HSE run on 4H-ZnS [P63mc, no. 186], [0001] axis strained uniaxially by -1% finished: computed electronic band gap = 3.34 eV [experimental value: unstrained ZnS (4H, P63mc): band gap 3.85 eV]
RPA@r2SCAN run on cubic V4NbSc [F-43m, no. 216] finished: formation enthalpy = 0.11 eV atom⁻¹